We ran a collision-limit estimate on ωB97M-V//PBE0-D3(BJ) on the gas-phase reaction SiH3F → SiH2F + H (remark: not checked against measurements) and found that its log10 k<sub>∞</sub> (s⁻¹), upper bound, 200 °C is -26.4, its log10 k<sub>∞</sub> (s⁻¹), upper bound, 300 °C is -18.8 and its log10 k<sub>∞</sub> (s⁻¹), upper bound, 400 °C is -13.4.

When the gas-phase reaction GeH(NMe2)3 → Ge(NMe2)3 + H is calculated with a collision-limit estimate on r2SCAN-D4//PBE0-D3(BJ) (remark: not checked against measurements), the log10 k<sub>∞</sub> (s⁻¹), upper bound, 200 °C is -17.3, the log10 k<sub>∞</sub> (s⁻¹), upper bound, 300 °C is -11.3 and the log10 k<sub>∞</sub> (s⁻¹), upper bound, 400 °C is -7.1.

We ran a collision-limit estimate on CCSD(T)//PBE0-D3(BJ) on the gas-phase reaction PMe2(NH2) → PMe2 + NH2 (remark: not checked against measurements) and found that its log10 k<sub>∞</sub> (s⁻¹), upper bound, 200 °C is -18.6, its log10 k<sub>∞</sub> (s⁻¹), upper bound, 300 °C is -12.2 and its log10 k<sub>∞</sub> (s⁻¹), upper bound, 400 °C is -7.7.

We ran a collision-limit estimate on ωB97M-V//PBE0-D3(BJ) on the gas-phase reaction BiMe2(OtBu) → BiMe2 + OtBu (remark: not checked against measurements) and found that its log10 k<sub>∞</sub> (s⁻¹), upper bound, 200 °C is -9.0, its log10 k<sub>∞</sub> (s⁻¹), upper bound, 300 °C is -4.0 and its log10 k<sub>∞</sub> (s⁻¹), upper bound, 400 °C is -0.6.

We ran a collision-limit estimate on PBE0-D3(BJ) on the gas-phase reaction TaCl4(StBu) → TaCl4 + StBu (remark: not checked against measurements) and found that its log10 k<sub>∞</sub> (s⁻¹), upper bound, 200 °C is -9.1, its log10 k<sub>∞</sub> (s⁻¹), upper bound, 300 °C is -4.1 and its log10 k<sub>∞</sub> (s⁻¹), upper bound, 400 °C is -0.6.

We ran a collision-limit estimate on CCSD(T)//PBE0-D3(BJ) on the gas-phase reaction GaCl2(NMe2) → GaCl(NMe2) + Cl (remark: not checked against measurements) and found that its log10 k<sub>∞</sub> (s⁻¹), upper bound, 200 °C is -29.4, its log10 k<sub>∞</sub> (s⁻¹), upper bound, 300 °C is -21.3 and its log10 k<sub>∞</sub> (s⁻¹), upper bound, 400 °C is -15.6.

When the gas-phase reaction Mg(acac)2(OMe2) → Mg(acac)2 + Me2O (acac: acetylacetonato) is calculated with a collision-limit estimate on r2SCAN-D4//PBE0-D3(BJ) (remark: not checked against measurements), the log10 k<sub>∞</sub> (s⁻¹), upper bound, 200 °C is 12.7.

When the gas-phase reaction Ni(CO)3(PF3) → Ni(CO)3 + PF3 is calculated with a collision-limit estimate on CCSD(T)//PBE0-D3(BJ) (remark: not checked against measurements; the program warned about an electronic state), the log10 k<sub>∞</sub> (s⁻¹), upper bound, 200 °C is 4.5, the log10 k<sub>∞</sub> (s⁻¹), upper bound, 300 °C is 7.0 and the log10 k<sub>∞</sub> (s⁻¹), upper bound, 400 °C is 8.7.